First-principles data

When AgBTeSe (space group I2$_1$2$_1$2$_1$, orthorhombic) is calculated with OFR2 (remark: doubtful: the cell and its end members may not have kept one structure), the energy of mixing ΔE$_{mix}$ (reference states: AgBSe$_2$ and AgBTe$_2$, both in space group I-42d) is 7.543 meV/atom.